{"compound": "PtKO6I", "space_group": "P312", "system": "N substitutional on O (N_O), 1/18 substitution", "method": "r²SCAN", "cell spin magnetic moment [μB]": 1, "largest local spin magnetic moment μ_spin [μB]": 0.644}
{"compound": "LaRh2O6", "space_group": "P-31m", "method": "SOGGA", "DOS within ~0.4 eV of EF [states/eV per atom]": 0.666, "spin polarization around the Fermi energy [%]": -14.78, "largest local spin magnetic moment μ_spin [μB]": 0.687}
{"compound": "BeRbI3", "space_group": "C2/m", "system": "neutral Xe interstitial (Xe_i), relative to the pure elements, supercell of 30 atoms", "method": "MACE-MPA-0 (machine-learned potential)", "defect formation energy [eV]": 0.59}
{"compound": "Y2C3N6", "space_group": "P-1", "system": "Cr substituting for Y, 1 in 6", "method": "vdW-DF2", "computed largest energy gap near the Fermi level [eV]": 0.984, "computed highest occupied to lowest unoccupied eigenvalue gap [eV]": 0.984}
{"compound": "Zn2Hg3Te5", "space_group": "Imm2", "system": "(100) face, 6.7 Å thick film", "method": "r²SCAN", "surface formation energy [J/m²]": 0.22}
{"compound": "Al3AgY4", "system": "thin (110)-oriented layer, ca. 10 Å thick, outermost aluminum exchanged for gallium", "method": "HSE06", "WF [eV]": 3.30}
{"compound": "Ga2IrZr", "space_group": "Cmcm", "system": "neutral Ga antisite on the Ir site (Ga_Ir), relative to the pure elements, supercell of 32 atoms", "method": "HSE06", "remark": "doubtful: it includes the strain energy of another functional's geometry", "defect formation energy [eV]": 1.06}
{"compound": "Cu2Co3Y", "space_group": "P6/mmm", "system": "neutral B interstitial (B_i), relative to the pure elements, supercell of 36 atoms", "method": "PBEsol", "defect formation energy [eV]": 0.53}
{"compound": "NiFe2Mn", "space_group": "P3m1", "method": "PBEsol", "lowest optical phonon frequency at Γ (imaginary shown as negative) [1/cm]": 134.6}
{"compound": "GaIn3Mg12", "space_group": "P4/mmm", "system": "neutral In antisite on the Mg site (In_Mg) (site 3 of 5), cell size N_atoms = 32", "method": "HISS", "DOS within ~0.4 eV of EF [states/eV per atom]": 0.325}
{"compound": "Cd5MgTe6", "space_group": "Cm", "system": "(010) face, 6.9 Å thick film", "method": "vdW-DF2", "remark": "doubtful: it includes the strain energy of another functional's geometry", "surface formation energy [J/m²]": 0.29}
{"compound": "Mg2CoH5", "space_group": "P4/nmm", "method": "B3LYP", "computed largest energy gap near the Fermi level [eV]": 1.750, "computed highest occupied to lowest unoccupied eigenvalue gap [eV]": 1.750, "experiment": "band gap 2.0 eV (empty Mg p-states to valence band edge, X-ray absorption and emission)"}
{"compound": "Ru2Cr", "space_group": "C2/m", "system": "(001) face, 6.0 Å thick film", "method": "LDA", "DOS within ~0.2 eV of EF [states/eV per atom]": 1.428, "spin polarization around the Fermi energy [%]": -0.83, "largest local spin magnetic moment μ_spin [μB]": 1.432}
{"compound": "CuWTi", "space_group": "P4/nmm", "method": "PBEsol", "elastic tensor component C33 [GPa]": 316.1, "elastic tensor component C44 [GPa]": 86.96, "Poisson's ratio from the Hill-averaged bulk and shear moduli": 0.298, "polycrystalline longitudinal elastic wave velocity vl [km s⁻¹]": 5.297, "polycrystalline shear wave velocity [km s⁻¹]": 2.841, "θD from the mean sound velocity [K]": 389.0}
{"compound": "VTiZrN3", "space_group": "P3m1", "system": "Ta substitutional on Zr (Ta_Zr), 1/4 substitution", "method": "LDA", "remark": "doubtful: it includes the strain energy of another functional's geometry", "ΔE_sub [eV]": 1.34}
{"compound": "GaAg3Sr", "space_group": "I4mm", "system": "neutral Ga self-interstitial (Ga_i), relative to the pure elements, supercell of 25 atoms", "method": "r2SCAN+SOC", "remark": "doubtful: it includes the strain energy of another functional's geometry", "defect formation energy [eV]": 0.51}
{"compound": "TiTa2SiC4", "space_group": "P3m1", "system": "(11-20) face, 4.9 Å thick film", "method": "r2SCAN+SOC", "computed bandgap energy [eV]": 0.28}
{"compound": "Mg4Pb4TeS3Se4", "space_group": "P1", "method": "LAK", "remark": "doubtful: it includes the strain energy of another functional's geometry", "excess enthalpy over a mechanical mixture of C2/m MgPbSSe and C2/m MgPbTeSe [meV per atom]": 5.947}
{"compound": "Bi2AsSe", "space_group": "R-3m", "method": "HSE06", "computed bandgap energy [eV]": 0.00}
{"compound": "Al2Au2U", "space_group": "Cmme", "system": "(110) face, 4.3 Å thick film", "method": "MS0", "remark": "not the ground state", "surface formation energy [J/m²]": 1.37}
{"compound": "Pt3Fe", "space_group": "P4/mmm", "system": "Ni substitutional on Pt (Ni_Pt) (site 2 of 2), 1/24 substitution", "method": "PBEsol", "DOS within ~0.4 eV of EF [states/eV per atom]": 0.936, "spin polarization around the Fermi energy [%]": 0.45, "largest local spin magnetic moment μ_spin [μB]": 3.296}
{"compound": "In2Se", "space_group": "Cmcm", "method": "LDA", "remark": "doubtful: it includes the strain energy of another functional's geometry", "ΔEf [eV/atom]": -0.28}
{"compound": "Pt3Ti2", "space_group": "Cmcm", "system": "(010) face, 4.7 Å thick film", "method": "HSE06", "remark": "doubtful: it includes the strain energy of another functional's geometry", "surface formation energy [J/m²]": 1.66}
{"compound": "Sn2In3Ni5", "space_group": "Cmcm", "system": "(010) face, 12.7 Å thick film", "method": "r²SCAN", "computed bandgap energy [eV]": 0.00}
{"compound": "Cu2FeSc8", "space_group": "C2/m", "system": "(110) face, 4.5 Å thick film", "method": "LDA", "DOS within ~0.2 eV of EF [states/eV per atom]": 1.403}
{"compound": "AlZnFe2", "space_group": "I-4m2", "system": "(100) face, 5.4 Å thick film", "method": "PET-OMat-S (machine-learned potential)", "surface formation energy [J/m²]": 1.83}
{"compound": "L12 Pt3Sn", "space_group": "Pm-3m", "system": "(111) surface, 9.3 Å film", "method": "PBEsol", "computed bandgap energy [eV]": 0.00}
{"compound": "Zr8In2C3N3", "space_group": "P-3m1", "system": "W substituting for Zr (next to 6 C), 1 in 24", "method": "r2SCAN+SOC", "remark": "doubtful: it includes the strain energy of another functional's geometry", "ΔE_sub [eV]": 2.24}
{"compound": "Ga3AlCu4Te8", "space_group": "C2", "method": "PBEsol", "volume [Å3/atom]": 26.8}
{"compound": "Al3Fe8", "space_group": "R-3m", "system": "(10-11) face, 6.9 Å thick film", "method": "PBEsol", "surface formation energy [J/m²]": 2.66}
{"compound": "MgBeSi2As2P2", "space_group": "C2", "method": "SCAN", "average electron effective mass [mₑ]": 0.37}
{"compound": "Zr3TiSe8", "space_group": "R-3m", "system": "sheet, 1 layer", "method": "r2SCAN+D3(BJ)", "ΔEf [eV/atom]": -1.40}